Computed values

We ran DFT-r2SCAN on scheelite-type LiScF₄ and found that its electric field gradient Vzz at Li is 0.145 ×10²¹ V/m², its electric field gradient asymmetry η at the lithium nucleus is 0.00, its magnitude of CQ(Li) is 0.140 MHz, its highest-frequency Li NQR line is 0.070 MHz, its electric field gradient Vzz at Sc is 0.072 ×10²¹ V/m² and its electric field gradient asymmetry η at the scandium nucleus is 0.00.
We ran r2SCAN+rVV10 on rhombohedral RbTl₂ScBr₆ [R3̄, No. 148] and found that its electric field gradient Vzz at Rb is 3.66 ×10²¹ V/m², its electric field gradient asymmetry η at the rubidium nucleus is 0.00, its magnitude of CQ(Rb) is 11.8 MHz, its highest-frequency Rb NQR line is 5.91 MHz, its electric field gradient Vzz at Tl is 1.80 ×10²¹ V/m² and its electric field gradient asymmetry η at the thallium nucleus is 0.00.
When La2Sc3Si4 [P21/c] is calculated with DFT-r2SCAN, the electric field gradient Vzz at La is 10.3 ×10²¹ V/m², the electric field gradient asymmetry η at the lanthanum nucleus is 0.55, the magnitude of CQ(La) is 51.2 MHz and the highest-frequency La NQR line is 10.6 MHz.
When monoclinic MnFe(PO₄)₂ [P2₁/m, No. 11] is calculated with r2SCAN+U, the electric field gradient Vzz at Mn is 2.21 ×10²¹ V/m², the electric field gradient asymmetry η at the manganese nucleus is 0.65, the magnitude of CQ(Mn) is 17.6 MHz, the highest-frequency Mn NQR line is 4.94 MHz, the electric field gradient Vzz at Fe is 7.29 ×10²¹ V/m² and the electric field gradient asymmetry η at the iron nucleus is 0.79.
When cubic Pb2ScTaO6 [Fm-3m] is calculated with DFT-r2SCAN, the electric field gradient Vzz at Pb is 0.00 ×10²¹ V/m², the electric field gradient Vzz at Sc is 0.00 ×10²¹ V/m², the electric field gradient Vzz at Ta is 0.00 ×10²¹ V/m², the electric field gradient Vzz at O is -1.47 ×10²¹ V/m², the electric field gradient asymmetry η at the oxygen nucleus is 0.00 and the magnitude of CQ(O) is 0.911 MHz.
We ran DFT-r2SCAN on NbNi3Ga2 [P4/mmm] and found that its electric field gradient Vzz at Nb is -0.55 ×10²¹ V/m², its electric field gradient asymmetry η at the niobium nucleus is 0.00, its magnitude of CQ(Nb) is 4.22 MHz, its highest-frequency Nb NQR line is 0.704 MHz, its electric field gradient Vzz at Ga is -0.47 ×10²¹ V/m² and its electric field gradient asymmetry η at the gallium nucleus is 0.00.
We ran DFT-r2SCAN on cubic K₃Ag₄F₁₂ [Im3̄, No. 204] and found that its electric field gradient Vzz at K is -0.69 ×10²¹ V/m², its electric field gradient asymmetry η at the potassium nucleus is 0.84, its magnitude of CQ(K) is 1.01 MHz, its highest-frequency K NQR line is 0.560 MHz, its electric field gradient Vzz at Ag is -0.79 ×10²¹ V/m² and its electric field gradient asymmetry η at the silver nucleus is 0.00.
When orthorhombic NiVTe₂ [Pmna, No. 53] is calculated with r2SCAN+rVV10, the electric field gradient Vzz at Ni is -0.61 ×10²¹ V/m², the electric field gradient asymmetry η at the nickel nucleus is 0.55, the magnitude of CQ(Ni) is 2.38 MHz, the highest-frequency Ni NQR line is 1.25 MHz, the electric field gradient Vzz at V is -2.36 ×10²¹ V/m² and the electric field gradient asymmetry η at the vanadium nucleus is 0.35.